DFT results

At the r2SCAN+rVV10 with independent particles and HSE06's gap, where absorption reaches 1 per μm level, Sn3SiS2F6 (space group #157) (remark: by direct transitions alone, 0.41 eV above the indirect gap) shows an absorption onset (α = 1 μm⁻¹) of 2.37 eV.